Simulation summary

H-terminated Si(001)-(2×1) except at the reaction site, reaction NH3(g) → NH2* + H* (dissociative adsorption) at neighbouring atoms of two dimers in one row (bare Si and bare Si), 2.36 nm² cell / ωB97M-V//r2SCAN+rVV10 (remark: not checked against measurements) / adsorption energy before reaction (negative if bound) -1.65 eV / reaction energy (from the separated reactants to the product) -2.88 eV